First-principles data

compound  space group  case  functional  result
Ta2MoCrN4  P-6m2  (11-20) surface, 5.7 Å film  r²SCAN  surface energy 1.9 J/m^2
6R-TaS2  R3m  Al substituting for Ta (site 2 of 2), 1 in 8  TM  DOS near EF (about ±0.4 eV) 0.396 states/eV per atom